Calculated properties

DFT (PBE) predicts that CuTaS₂ (space group P6₃mc, hexagonal) (ε_biax = -3% in the (0001) plane) has a lattice strain Δd/d0 of the (0001) planes of 2.270 %.

DFT (PBEsol) predicts that HfN (space group P63/mmc) (+3% biaxial strain in the (0001) plane) has a lattice strain Δd/d0 of the (0001) planes of -1.273 %.

DFT (PBEsol) predicts that ZrHfSe₄ (space group R3̄m, rhombohedral) (ε_biax = -1% in the (0001) plane) has a lattice strain Δd/d0 of the (0001) planes of 0.816 %.

PBE+D3(BJ) predicts that 2H-WSSe (ε_biax = +2% in the (0001) plane) has a lattice strain Δd/d0 of the (0001) planes of -0.677 %.